DFT results

Calculations on the reaction O-H* + Hf(NEtMe)4 → O-Hf(NEtMe)3* + HNEtMe (Hf(NEtMe)4 = tetrakis(ethylmethylamido)hafnium) on methylated a-SiO₂ slab modeling SiOCH, bearing 2.8 Si-CH₃ groups and 1.4 OH groups per nm² (surface cell area 1.45 nm², p = 10 Pa) with transition-state theory on ωB97M-V//r2SCAN+rVV10 (remark: not checked against measurements; an upper limit; one patch of a glass that a learned potential made; the slab may have a lower form) yield a Arrhenius activation energy of desorption of the gaseous product (250 °C) of 1.01 eV and a log10 of the rate constant of desorption of the gaseous product in s⁻¹ (250 °C) of 7.8.

Calculations on the reaction C6H5S* + H2 → PhSH + H* at a full inhibitor layer of benzenethiol (bound by PhSH + OH* → C6H5S* + H2O; 2.7 per nm²) on amorphous Al₂O₃ with 7.2×10¹⁴ OH/cm² (surface cell area 1.11 nm², p = 10 Pa) with transition-state theory on optB88-vdW//r2SCAN+rVV10 (remark: r2SCAN+rVV10 missed its lab check on layers' densities and losses; one patch of a glass that a learned potential made; the reference surface relaxed to a lower form; the slab has a lower form) yield a Arrhenius activation energy of desorption of the gaseous product (250 °C) of 1.01 eV and a log10 of the rate constant of desorption of the gaseous product in s⁻¹ (250 °C) of 8.2.

Calculations on the reaction O-H* + Ru(acac)2(CO)2 → O-Ru(acac)(CO)2* + Hacac (Ru(acac)2(CO)2 = bis(acetylacetonato)dicarbonylruthenium) on (0001) surface of β-Si₃N₄ with 6.0 OH and 6.0 NH groups per square nanometre (surface cell area 1.50 nm², p = 10 Pa) with transition-state theory on r2SCAN+rVV10 (remark: not checked against measurements; the slab has a lower form) yield a Arrhenius activation energy of desorption of the gaseous product (250 °C) of 0.96 eV, a log10 of the prefactor of desorption of the gaseous product in s⁻¹ (250 °C) of 19.5 and a log10 of the rate constant of desorption of the gaseous product in s⁻¹ (250 °C) of 10.2.

Calculations on the reaction C6H11O* + H2O → C6H12O + OH* at a full inhibitor layer of 3-hexyne (bound by hexyne + H* → C6H11*; 3.0 per nm²) on hydroxylated ZrO₂(1̄11) in the monoclinic phase, with 4.5 bridging OH/nm² (surface cell area 1.33 nm², p = 10 Pa) with transition-state theory on r2SCAN+rVV10 (remark: this method missed its lab check on layers' densities and losses) yield a Arrhenius activation energy of desorption of the gaseous product (250 °C) of 0.87 eV, a log10 of the prefactor of desorption of the gaseous product in s⁻¹ (250 °C) of 18.4 and a log10 of the rate constant of desorption of the gaseous product in s⁻¹ (250 °C) of 10.0.

Calculations on the reaction O-H* + RuCp2 → O-Ru(C5H5)* + CpH (RuCp2 = bis(cyclopentadienyl)ruthenium) on amorphous HfO₂ with 6.7×10¹⁴ OH/cm² (surface cell area 1.19 nm², p = 10 Pa) with transition-state theory on ωB97M-V//r2SCAN+rVV10 (remark: not checked against measurements; one patch of a glass that a learned potential made) yield a Arrhenius activation energy of desorption of the gaseous product (250 °C) of 0.89 eV and a log10 of the rate constant of desorption of the gaseous product in s⁻¹ (250 °C) of 9.4.

Calculations on the reaction C3H10NSi* + H2 → C3H11NSi + H* at a full inhibitor layer of hexamethyldisilazane (bound by SiMe3(NHSiMe3) → SiC3H10N* + SiC3H9*; 1.3 per nm²) on clean Mo(110) (surface cell area 1.54 nm², p = 10 Pa) with transition-state theory on rev-vdW-DF2//r2SCAN+rVV10 (remark: r2SCAN+rVV10 missed its lab check on layers' densities and losses) yield a Arrhenius activation energy of desorption of the gaseous product (250 °C) of 1.07 eV and a log10 of the rate constant of desorption of the gaseous product in s⁻¹ (250 °C) of 7.7.

With transition-state theory on ωB97M-V//r2SCAN+rVV10, we obtain for the reaction O-H* + Hf(OiPr)4 → O-Hf(OiPr)3* + iPrOH (Hf(OiPr)4 = tetraisopropoxohafnium) on amorphous Ta₂O₅ with 4.7×10¹⁴ OH/cm² (surface cell area 1.27 nm², p = 10 Pa) (remark: not checked against measurements; an upper limit; one patch of a glass that a learned potential made; the path is probably at a poor site; the slab has a lower form) a Arrhenius activation energy of desorption of the gaseous product (250 °C) of 0.53 eV and a log10 of the rate constant of desorption of the gaseous product in s⁻¹ (250 °C) of 11.9.

Calculations on the reaction OH* + aniline → NHPh* + H2O on hydroxylated (0001) surface of wurtzite ZnO with 5.6 bridging OH groups per nm² (surface cell area 1.08 nm², p = 10 Pa) with transition-state theory on optB88-vdW//r2SCAN+rVV10 (remark: not checked against measurements; the polar slab has an unscreened field) yield a Arrhenius activation energy of desorption of the gaseous product (250 °C) of 0.92 eV and a log10 of the rate constant of desorption of the gaseous product in s⁻¹ (250 °C) of 7.6.

With transition-state theory on rev-vdW-DF2//r2SCAN+rVV10, we obtain for the reaction Ru(tmm)(CO)3 → Ru(tmm)(CO)2* + CO (Ru(tmm)(CO)3 = tricarbonyl(trimethylenemethane)ruthenium) at a full inhibitor layer of acetic acid (bound by AcOH + OH* → C2H3O2* + H2O; 4.1 per nm²) on a-MoO₃ with 4.1 OH/nm² (Mo native oxide model) (surface cell area 1.46 nm², p = 10 Pa) (remark: not checked against measurements; a structure isn't fully relaxed; one patch of a glass that a learned potential made; the reference layer relaxed to a lower form; with estimated vibrations) a Arrhenius activation energy of desorption of the gaseous product (250 °C) of 0.14 eV and a log10 of the rate constant of desorption of the gaseous product in s⁻¹ (250 °C) of 12.5.

Calculations on the reaction [C2H5O]* + MoO2Cl2 → Cl* + [C2H5O]MoO2Cl at a full inhibitor layer of ethanol (bound by EtOH + OH* → C2H5O* + H2O; 4.1 per nm²), less one molecule per cell, on amorphous TiO₂ with 4.1×10¹⁴ OH/cm² (surface cell area 1.46 nm², p = 10 Pa) with transition-state theory on r2SCAN+rVV10 (remark: not checked against measurements; in the adsorbed product the ligand only bridges to the surface; one patch of a glass that a learned potential made; with estimated vibrations) yield a Arrhenius activation energy of desorption of the gaseous product (400 °C) of 1.47 eV, a log10 of the prefactor of desorption of the gaseous product in s⁻¹ (400 °C) of 19.1 and a log10 of the rate constant of desorption of the gaseous product in s⁻¹ (400 °C) of 8.1.

With transition-state theory on rev-vdW-DF2//r2SCAN+rVV10, we obtain for the reaction [C2H3O2]* + Mo(PhEt)2 → [C2H3O2]Mo(PhEt)* + PhEt (Mo(PhEt)2 = bis(ethylbenzene)molybdenum) at a full inhibitor layer of acetic acid (bound by AcOH → C2H3O2* + ½ H2; 5.6 per nm²) on TiN (100), bare (surface cell area 1.78 nm², p = 10 Pa) (remark: not checked against measurements; with estimated vibrations) a Arrhenius activation energy of desorption of the gaseous product (250 °C) of 0.44 eV and a log10 of the rate constant of desorption of the gaseous product in s⁻¹ (250 °C) of 11.9.

Calculations on the reaction [C2H3N3]* + Mo(CO)6 → [C2H3N3]Mo(CO)5* + CO at a full inhibitor layer of 1,2,4-triazole (bound by triazole → C2H3N3*; 2.7 per nm²) on clean W(110) (surface cell area 1.48 nm², p = 10 Pa) with transition-state theory on r2SCAN+rVV10 (remark: not checked against measurements; with estimated vibrations) yield a Arrhenius activation energy of desorption of the gaseous product (250 °C) of 1.85 eV, a log10 of the prefactor of desorption of the gaseous product in s⁻¹ (250 °C) of 18.0, a log10 of the rate constant of desorption of the gaseous product in s⁻¹ (250 °C) of 0.2 and a log10 of the reaction probability per collision (250 °C) of -1.8.

Calculations on the reaction Ru(C5H5)(C5H4)* + H2 → RuH(C5H4)* + CpH on Cu2O(100) with 5.6 bridging OH per nm² (a model of copper's native oxide), carrying the product of RuCp2 → C10H9Ru* + H* (by C-H scission, and then H2O leaves to the gas, taking the surface's OH with it) (surface cell area 1.43 nm², p = 10 Pa) with transition-state theory on HSE06-D3(BJ)//r2SCAN+rVV10 (remark: not checked against measurements; its electronic state is in doubt; the precursor's own reaction is doubtful) yield a Arrhenius activation energy of desorption of the gaseous product (250 °C) of 1.35 eV and a log10 of the rate constant of desorption of the gaseous product in s⁻¹ (250 °C) of 4.9.

Calculations on the reaction [C6H6N]* + Hf(OiPr)4 → OiPr* + [C6H6N]Hf(OiPr)3 (Hf(OiPr)4 = tetraisopropoxohafnium) at a full inhibitor layer of aniline (bound by aniline → C6H6N* + ½ H2; 5.4 per nm²) on clean Cu(111) (surface cell area 1.48 nm², p = 10 Pa) with transition-state theory on optB88-vdW//r2SCAN+rVV10 (remark: not checked against measurements; a surface atom is drawn up, over an unknown barrier; with estimated vibrations) yield a Arrhenius activation energy of desorption of the gaseous product (250 °C) of 2.04 eV and a log10 of the rate constant of desorption of the gaseous product in s⁻¹ (250 °C) of -0.4.

Calculations on the reaction Si-H* + TiI4 → Si-I* + TiHI3 on H-terminated Si(100)-(2×1), one H per surface dimer atom (surface cell area 1.18 nm², p = 10 Pa) with transition-state theory on HSE06-D3(BJ)//r2SCAN+rVV10 (remark: not checked against measurements) yield a Arrhenius activation energy of desorption of the gaseous product (250 °C) of 1.03 eV and a log10 of the rate constant of desorption of the gaseous product in s⁻¹ (250 °C) of 8.5.